Calculated properties

a metal-ferroelectric-metal stack of (001)-oriented Pca2_1 Hf0.5Zr0.5O2 and Si-terminated CoSi2(001) at zero bias (8 cation planes thick, ordered alloy, fluorite-type CoSi2 strained to fit the film, abrupt single-domain model, polarization counted from cubic fluorite, with 1 O removed for each outermost cation at its top interface, polarized away from the top interface, at the interface that the polarization points toward) was studied in r2SCAN+rVV10 (remark: not checked against measurements; the electrode is strained by up to 5.1%), where its distance from the film's outermost cations to the electrode's first plane equals 2.31 Å, its buckling of the electrode's first plane equals 0.07 Å, its Bader charge of the nearer half of the electrode equals 1.62 e/nm², its mean Bader charge of the film's outermost O equals -1.49 e and its greatest height of the film's O beyond its outermost cations equals 0.61 Å. A C atom (in C8H10O2Ru; bonded to 3 H and C; one of 2 alike) of the adsorbed product of the step Ru(dmbd)(CO)3 → Ru(dmbd)(CO)2* + CO* (dmbd = 2,3-dimethylbutadiene) on bare Ta(110) (coverage 0.81 per nm²) was studied in r2SCAN ΔSCF on r2SCAN+rVV10 geometries (remark: its lab check passed, but had no case like this; the product may have lower forms; a charge-transfer final state, so the main line may lie higher), where its core-level C 1s binding energy (from the Fermi level, calibrated to one measured line) equals 285.06 eV.